Computed values

FePd6Au5 (Cmmm, #65), (010) surface, 6.0-Å-thick slab
functional: r2SCAN meta-GGA
remark: doubtful
DOS within ~0.2 eV of EF: 0.523 states/eV per atom

Cs2HfBr5I (I4mm, #107)
functional: DFT-LDA
hole effective mass mh* harmonically averaged over directions: 0.906 m_0

Ni5InTe (P4/mmm, #123), neutral H_i, 28 atoms per supercell
functional: r2SCAN meta-GGA
maximum change in position of a host atom: 0.173 angstrom

NaAgF6 (R-3, #148), neutral V_F, 32 atoms per supercell
functional: DFT (PBEsol)
calculated largest gap near EF: 0.775 eV
calculated HOMO-LUMO energy gap ΔEHL: 0.775 eV